Computed values

With SG4, we obtain for a (10-11) film of Pt2Sn5 (about 8 Å thick, with Ge for the outermost Sn) a vacuum work function of 4.20 eV.
Calculations on a (10-10)-oriented surface of NiRu5 (R32) (4.0 Å thick film) with DFT-PBEsol yield a vacuum work function of 4.55 eV.
Calculations on Ag4Al3GaSe8 (P1) with PET-OMAD-S (machine-learned potential) yield a G_VRH of 16.61 GPa, a Young's modulus (Voigt–Reuss–Hill average) of 45.44 GPa, a Γ-point frequency of the computational cell's topmost phonon branch of 362.3 1/cm, an E_mix (ref. AgAlSe2 and AgGaSe2, both Pna21) of 0.650 meV/atom, a VRH Poisson's ratio of 0.368 and a polycrystalline longitudinal sound velocity of 3.905 km s⁻¹.
Calculations on Ga_Ni (next to 4 Fe and 8 Ni) in Fe4Ni5Pt4 (P-1) (on 1 of 10 sublattice sites) with vdW-DF2 (remark: doubtful: it includes the strain energy of another functional's geometry) yield an energy of substitution of 0.01 eV.
Calculations on Sc6FeSe2 (P-62m) with DFT-PBEsol (remark: without LO-TO splitting) yield a highest phonon wavenumber at q = 0 (without LO–TO splitting) of 278 1/cm.
With DFT-r2SCAN, we obtain for infinite-layer barium cuprate an atomic volume of 15.1 Å³/atom.
Calculations on a (001)-oriented surface of BaSe2Te (C2/c) (10.8 Å thick film) with rVV10 (remark: doubtful: it includes the strain energy of another functional's geometry) yield a surface energy of 0.39 J/m2.
Calculations on OZr3 (P6322) with DFT-PBEsol yield a ΔEf of -1.49 eV/atom.